the reaction MoOF3* → MoF3* + O* on Mo(321)
functional: optB88-vdW//rev-vdW-DF2
remark: this method puts whole depositions too far uphill
reaction energy (each species adsorbed separately): -0.23 eV

CNH(ads) → CN(ads) + H(ads) on the Ru(10-15) surface
functional: r2SCAN+rVV10//rev-vdW-DF2
remark: not checked against measurements
reaction energy (each species adsorbed separately): -0.26 eV